Computed values

MgPt3In5 in C2/c / r²SCAN / Pt-5d N(E_F) per eV per Pt atom: 0.23 / In-5s N(E_F) per eV per In atom: 0.079 / In-5p N(E_F) per eV per In atom: 0.45
BiAs3 in R-3m / r2SCAN+rVV10 / Bi-6s N(E_F) per eV per Bi atom: 0.019 / Bi-6p N(E_F) per eV per Bi atom: 0.15 / As-4s N(E_F) per eV per As atom: 0.022 / As-4p N(E_F) per eV per As atom: 0.079
Ag3Zn4Al4 in P-1 / r²SCAN / Ag-4d N(E_F) per eV per Ag atom: 0.062 / Zn-3d N(E_F) per eV per Zn atom: 0.010 / Al-3p N(E_F) per eV per Al atom: 0.30
Gd3Mg3InGa2 in P-62m / r²SCAN / Gd-5d N(E_F) per eV per Gd atom: 0.21 / Gd-4f N(E_F) per eV per Gd atom: 0.011 / In-5s N(E_F) per eV per In atom: 0.002 / In-5p N(E_F) per eV per In atom: 0.074 / Ga-4s N(E_F) per eV per Ga atom: 0.002 / Ga-4p N(E_F) per eV per Ga atom: 0.11
Co2Ir in C2/m / r²SCAN / Co-3d N(E_F) per eV per Co atom: 0.79 / Ir-5d N(E_F) per eV per Ir atom: 0.66
V3Cr2Al in P4/mmm / r²SCAN / V-3d N(E_F) per eV per V atom: 0.89 / Cr-3d N(E_F) per eV per Cr atom: 0.39 / Al-3p N(E_F) per eV per Al atom: 0.12
CePt3Be2 in P6/mmm / r²SCAN / Ce-5d N(E_F) per eV per Ce atom: 0.30 / Ce-4f N(E_F) per eV per Ce atom: 0.90 / Pt-5d N(E_F) per eV per Pt atom: 0.16
Mo5C2 in C2/c / r²SCAN / Mo-4d N(E_F) per eV per Mo atom: 0.76 / C-2p N(E_F) per eV per C atom: 0.082